Task: estimate the r²SCAN result for BaSiAs2O8 (C2/m).
Answer: elastic constant (C11) 122 GPa, elastic constant (C12) 66.5 GPa, elastic constant (C13) 27.9 GPa, elastic constant (C22) 260 GPa, elastic constant (C23) 39.6 GPa and elastic constant (C33) 123 GPa

Task: estimate the r²SCAN result for FeMnTaTi (F-43m).
Answer: elastic constant (C11) 463 GPa, elastic constant (C12) 114 GPa and elastic constant (C44) 93.7 GPa